Compound  System  Functional  Remark  Result
bare tungsten(110)  reaction HfCl4 → HfCl3* + Cl* at a full inhibitor layer of diethyl disulfide (bound by Et2S2 → 2 C2H5S*; 2.7 per nm²), cell footprint 1.48 nm², gas pressure set to 10 Pa  transition-state theory on r2SCAN+rVV10  not checked against measurements; from a constrained structure, not a true saddle; the inhibitors move aside, over an unknown barrier; the top may be a constrained point on the way into the layer; with estimated vibrations  log₁₀ of the Arrhenius prefactor for the surface reaction starting from the adsorbed state, in s⁻¹, at 250 °C 11.6
aminated (001) surface of monoclinic HfO2 with bridging NH2 and OH densities of 3.8 and 3.8 nm⁻², respectively  reaction [C6H5N]H* + HfCl4 → [C6H5N]HfCl3* + HCl at a full inhibitor layer of aniline (bound by aniline + NH2* → C6H6N* + NH3; 3.8 per nm²), less one molecule per cell,, cell footprint 1.06 nm², gas pressure set to 10 Pa  transition-state theory on r2SCAN+rVV10  not checked against measurements; from a constrained structure, not a true saddle; the slab has a lower form; the true top may be higher; with estimated vibrations  log₁₀ of the Arrhenius prefactor for the surface reaction starting from the adsorbed state, in s⁻¹, at 250 °C 13.1; log10 of the first-order rate constant for reaction of the adsorbed species, in s⁻¹, at 250 °C -0.2
OH-terminated amorphous SiO2 (4.1 OH nm⁻²)  reaction AlHMe2 → AlC2H6* + H* (AlHMe2 = hydridodimethylaluminium), cell footprint 1.45 nm², gas pressure set to 10 Pa  transition-state theory on r2SCAN+rVV10  this method missed its lab check on sticking probabilities; one patch of a glass that a learned potential made; the slab has a lower form; with estimated vibrations  log₁₀ of the Arrhenius prefactor for the surface reaction starting from the adsorbed state, in s⁻¹, at 250 °C 12.4; log10 of the first-order rate constant for reaction of the adsorbed species, in s⁻¹, at 250 °C 1.4
bare copper(111)  reaction [C5H7O2]* + Ru(tmm)(CO)3 → [C5H7O2]Ru(tmm)(CO)2* + CO (Ru(tmm)(CO)3 = tricarbonyl(trimethylenemethane)ruthenium) at a full inhibitor layer of acetylacetone (enol) (bound by Hacac → C5H7O2* + ½ H2; 2.7 per nm²), cell footprint 1.48 nm², gas pressure set to 10 Pa  transition-state theory on r2SCAN+rVV10  not checked against measurements; from a constrained structure, not a true saddle; with estimated vibrations  log₁₀ of the Arrhenius prefactor for the surface reaction starting from the adsorbed state, in s⁻¹, at 250 °C 12.6; log10 of the first-order rate constant for reaction of the adsorbed species, in s⁻¹, at 250 °C -7.3
bare Ru(0001)  reaction NiCp2 → Ni(C5H5)* + C5H5* (NiCp2 = bis(cyclopentadienyl)nickel) at a full inhibitor layer of (dimethylamino)trimethylsilane (bound by SiMe3(NMe2) → SiC5H14N* + ½ H2; 1.9 per nm²), 1.57 nm² cell, gas at 10 Pa  transition-state theory on r2SCAN+rVV10  not checked against measurements; from a constrained structure, not a true saddle; the inhibitors move aside, over an unknown barrier; the top may be a constrained point on the way into the layer; with estimated vibrations  log₁₀ of the Arrhenius prefactor for the surface reaction starting from the adsorbed state, in s⁻¹, at 250 °C 12.1; log10 of the first-order rate constant for reaction of the adsorbed species, in s⁻¹, at 250 °C 4.4
H-passivated Si(100)-2×1 with each dimer atom bonded to one H  reaction Hf(OiPr)4 → HfC12H28O4(H)* (in which the surface's Si-H bond parts, with what it took from the surface in brackets; Hf(OiPr)4 = tetraisopropoxohafnium), cell footprint 2.36 nm², gas pressure set to 10 Pa  transition-state theory on r2SCAN+rVV10  this method missed its lab check on sticking probabilities; with estimated vibrations  log₁₀ of the Arrhenius prefactor for the surface reaction starting from the adsorbed state, in s⁻¹, at 250 °C 11.9; log10 of the first-order rate constant for reaction of the adsorbed species, in s⁻¹, at 250 °C 3.0
bare TiN(100) slab  reaction [C2H3O2]* + MoF6 → F* + [C2H3O2]MoF5* at a full inhibitor layer of acetic acid (bound by AcOH → C2H3O2* + ½ H2; 5.6 per nm²), cell footprint 1.78 nm², gas pressure set to 10 Pa  transition-state theory on r2SCAN+rVV10  not checked against measurements; each molecule is taken to wait as the bound ion; from a constrained structure, not a true saddle; the adsorbed precursor is ionized, so this holds only at about one per cell; with estimated vibrations  log₁₀ of the Arrhenius prefactor for the surface reaction starting from the adsorbed state, in s⁻¹, at 400 °C 10.8; log10 of the first-order rate constant for reaction of the adsorbed species, in s⁻¹, at 400 °C 6.5
Si0.5Ge0.5(100)-(2×1), with one H on each dimer atom  reaction Si-H* + Ru(EtCp)2 → Si-Ru(EtCp)* + EtCpH (Ru(EtCp)2 = bis(ethylcyclopentadienyl)ruthenium), 1.22 nm² cell, gas at 10 Pa  transition-state theory on r2SCAN+rVV10  this method missed its lab check on sticking probabilities; a lower path may exist; one random arrangement of the alloy; with estimated vibrations  log₁₀ of the Arrhenius prefactor for the surface reaction starting from the adsorbed state, in s⁻¹, at 250 °C 12.7; log10 of the first-order rate constant for reaction of the adsorbed species, in s⁻¹, at 250 °C -3.0
bare cobalt(0001)  reaction Hf(NMe2)4 → Hf(NMe2)3* + NMe2* (Hf(NMe2)4 = tetrakis(dimethylamido)hafnium) at a full inhibitor layer of butylphosphonic acid (bound by BuPO3H2 → PC4H10O3* + ½ H2; 5.4 per nm²), less one molecule per cell,, cell footprint 1.47 nm², gas pressure set to 10 Pa  transition-state theory on r2SCAN+rVV10  not checked against measurements; a structure isn't fully relaxed; from a constrained structure, not a true saddle; the inhibitors move aside, over an unknown barrier; with estimated vibrations  log₁₀ of the Arrhenius prefactor for the surface reaction starting from the adsorbed state, in s⁻¹, at 250 °C 9.9; log10 of the first-order rate constant for reaction of the adsorbed species, in s⁻¹, at 250 °C -37.6
bare molybdenum(110)  reaction [C5H4N]* + MoF6 → F* + [C5H4N]MoF5* at a full inhibitor layer of pyridine (bound by pyridine → C5H4N* + ½ H2; 4.6 per nm²), cell footprint 1.54 nm², gas pressure set to 10 Pa  transition-state theory on r2SCAN+rVV10  not checked against measurements; each molecule is taken to wait as the bound ion; from a constrained structure, not a true saddle; the adsorbed precursor is ionized, so this holds only at about one per cell; with estimated vibrations  log₁₀ of the Arrhenius prefactor for the surface reaction starting from the adsorbed state, in s⁻¹, at 400 °C 12.3; log10 of the first-order rate constant for reaction of the adsorbed species, in s⁻¹, at 400 °C 1.0
clean NiSi(010) (Pnma setting, b the shortest axis)  reaction RuCp2 → Ru(C5H5)* + C5H5* (RuCp2 = bis(cyclopentadienyl)ruthenium), cell footprint 1.13 nm², gas pressure set to 10 Pa  transition-state theory on r2SCAN+rVV10  this method missed its lab check on sticking probabilities; a higher saddle may lie on the way; a structure isn't fully relaxed; crowded by its periodic images; the adsorbed molecule has a nearly broken bond; the path was followed in a higher electronic state; the slab has a lower form  log₁₀ of the Arrhenius prefactor for the surface reaction starting from the adsorbed state, in s⁻¹, at 250 °C 12.3; log10 of the first-order rate constant for reaction of the adsorbed species, in s⁻¹, at 250 °C -1.4